DFT results

* ZnO (space group P63mc), wurtzite structure, in shear on (0001) along [2-1-10], other stresses relaxed: r2SCAN shear-induced dilatation at 1.4% shear strain 0.0 %, shear-induced dilatation at 3.5% shear strain -0.1 %, shear-induced dilatation at 7% shear strain -0.2 %, shear-induced dilatation at 10.5% shear strain -0.5 %, shear-induced dilatation at 14% shear strain -0.9 %, shear-induced dilatation at 17.5% shear strain -1.5 %
* GaAs (space group F-43m), under a constant hydrostatic pressure of 4 GPa, in tension along [111], other stresses relaxed, stress and strain counted from the hydrostatic state: r2SCAN volume change at 1% tensile strain 0.6 %, volume change at 2.5% tensile strain 1.5 %, volume change at 5% tensile strain 3.1 %, volume change at 7.5% tensile strain 4.7 %, volume change at 10% tensile strain 6.6 %, volume change at 12.5% tensile strain 8.4 %
* InP (space group F-43m), under a constant hydrostatic pressure of 4 GPa, in tension along [111], other stresses relaxed, stress and strain counted from the hydrostatic state: r2SCAN volume change at 15% tensile strain 8.4 %
* Si (space group Fd-3m), ordered alloy with Ti on 1 of 16 Si sites, neutral Si15Ti cell of symmetry F-43m, in shear on (111) along [11-2], other stresses relaxed: r2SCAN (remark: the structure may change to another form before the highest stress) shear-induced dilatation at 21% shear strain -2.0 %, shear-induced dilatation at 21.4% shear strain -2.3 %, shear-induced dilatation at 21.8% shear strain -2.4 %, shear-induced dilatation at 22.5% shear strain -2.5 %, shear-induced dilatation at 23.5% shear strain -2.9 %, shear-induced dilatation at 24.5% shear strain -3.3 %